Computed values

Q: What does HSE06+D3(BJ) give for a neutral H interstitial in TaPtSSe3 [P3m1] (24-atom cell, from the pure elements) (remark: doubtful: it includes the strain energy of another functional's geometry)?
A: The defect formation energy is 0.02 eV.

Q: What does r2SCAN meta-GGA give for Hf substituting for V (13-fold site) in V2P [Pnma] (1 in 16)?
A: The lattice parameter a is 6.192 Å, the unit-cell parameter b is 3.295 Å, the c-axis length is 7.556 Å, the mean distance between the dopant and its 13 nearest neighbours is 2.807 Å and the change in cell volume per atom is 2.432 %.

Task: estimate the DFT (PBEsol) result for a zirconium-for-hafnium substitution (site 1 of 3) in Hf₅N₄ [R3̄m, no. 166] (substituted fraction x = 1/20).
Answer: energy of substitution -0.13 eV

Q: What does HISS give for Pb₂SnS₃ [Pmmn, no. 59]?
A: The calculated Eg^dir is 1.408 eV.